Calculated properties

[rev-vdW-DF2] SnBrCl (#62): magnetization M = 0.00 μB per atom
[r²SCAN] GaCsSbBr7 (#8): magnetization M = 0.00 μB per atom
[r²SCAN] BiLiCs2O4 (#82): ρ_calc = 5.56 g/cm³, energy above the convex hull of competing phases = 47 meV atom⁻¹, cohesive energy = 3.51 eV atom⁻¹
[r²SCAN+rVV10] Li2SnF6 (P-31m): formation energy from the elements = -3.03 eV atom⁻¹
[r²SCAN] Be16UC9 (#166): volume per atom = 7.3 Å3/atom
[GGA-PBEsol] HfTiIr6 (P4/mmm): intrinsic (phonon-limited) resistivity along the easy transport direction at room temperature = 12.03 uOhm cm, resistivity anisotropy ρ_max/ρ_min = 1.12, line resistivity at 8 nm linewidth and 300 K (square cross-section) = 22.8 uOhm cm
[r²SCAN+rVV10] HfSeI (P42/mmc): hyperbolic bandwidth = 1.16 eV, chroma = 6, lightness L* = 60, redness (a*) = -2, CIELAB yellow-blue coordinate b* = -6, minimum ħω_p over polarizations = 1.06 eV
[r²SCAN] Ga3InTlCu (#129): formation energy from the elements = -0.02 eV atom⁻¹